First-principles data

[r2SCAN] V₂OS₃ in P2₁/m, monoclinic (remark: the magnetic order is undecided): net spin moment = 0.33 μ_B/atom
[r²SCAN+U] CoRh3O6 in Pnma: net spin moment = 0.20 μ_B/atom
[r²SCAN+rVV10] Ge₂Bi₅ in P3̄m1, trigonal: net spin moment = 0.00 μ_B/atom
[r²SCAN+U] TiRuO4 in I41md: net spin moment = 0.00 μ_B/atom
[r2SCAN] MnGa2Si3 in P-4m2 (remark: the magnetic order is undecided): net spin moment = 0.11 μ_B/atom
[r2SCAN] L10 PtNi: net spin moment = 0.61 μ_B/atom [lab value: PtNi (disordered, Fm-3m): saturation moment per atom 0.25 μB (disordered, vibrating sample magnetometer)]
[r²SCAN+rVV10] Na3LaBi2Se6 in C2/m: net spin moment = 0.00 μ_B/atom
[r²SCAN+U] V₄MgO₁₀ in P1̄, triclinic (remark: the magnetic order is undecided): net spin moment = 0.13 μ_B/atom
[r²SCAN+U] Mo₃RhO₁₂ in P1, triclinic: net spin moment = 0.00 μ_B/atom
[r²SCAN+rVV10] IrAsO₅ in P1̄, triclinic: net spin moment = 0.00 μ_B/atom
[r2SCAN] MnMg₃O₄ in R3̄m, rhombohedral: net spin moment = 0.00 μ_B/atom
[r2SCAN] Ge₃WN₄ in P1, triclinic: net spin moment = 0.00 μ_B/atom
[r2SCAN] Ca2YSe in P4/nmm: net spin moment = 0.00 μ_B/atom
[r2SCAN] Cr₃CAs in Cmcm, orthorhombic: net spin moment = 0.60 μ_B/atom
[r²SCAN+rVV10] MgTaSbO6 in P321: net spin moment = 0.00 μ_B/atom
[r2SCAN] AlTaO4 in Pbcn: net spin moment = 0.00 μ_B/atom
[r2SCAN] Cr3C2 in Cmcm: net spin moment = 0.00 μ_B/atom
[r²SCAN+rVV10] ordered AlTe₀.₅S₂.₅ in P3m1, trigonal: net spin moment = 0.00 μ_B/atom
[r²SCAN+U] GaNiO₃ in P2₁/c, monoclinic: net spin moment = 0.20 μ_B/atom
[r2SCAN] Si₄CN₄ in P2₁, monoclinic: net spin moment = 0.00 μ_B/atom
[r2SCAN] Ba3Fe2Sc2As2O5 in I4/mmm: net spin moment = 0.00 μ_B/atom
[r2SCAN] LaAl₂ (lanthanum dialuminide) in P6/mmm, hexagonal: net spin moment = 0.00 μ_B/atom
[r²SCAN+rVV10] Ta₂ZrO₇ in C2/c, monoclinic: net spin moment = 0.00 μ_B/atom
[r²SCAN+U] Ti₂GeO₃ in Amm2, orthorhombic: net spin moment = 0.00 μ_B/atom
[r2SCAN] In₂Ca₂SrN₄ in Cm, monoclinic: net spin moment = 0.00 μ_B/atom
[r2SCAN] AlIrMn₂ in Pnma, orthorhombic: net spin moment = 0.02 μ_B/atom
[r2SCAN] In₂MgCaO₅ in Cmcm, orthorhombic: net spin moment = 0.00 μ_B/atom
[r²SCAN+rVV10] AlGe₅Bi₂ in C2/m, monoclinic: net spin moment = 0.00 μ_B/atom
[r²SCAN+rVV10] BiBa₃As in Pnma, orthorhombic: net spin moment = 0.00 μ_B/atom
[r²SCAN+rVV10] SbB₂O₃F₃ in C2, monoclinic: net spin moment = 0.00 μ_B/atom
[r²SCAN+rVV10] TiP in I41md (remark: the magnetic order is undecided): net spin moment = 0.36 μ_B/atom
[r2SCAN] BaO (barium oxide) in R3̄, rhombohedral: net spin moment = 0.00 μ_B/atom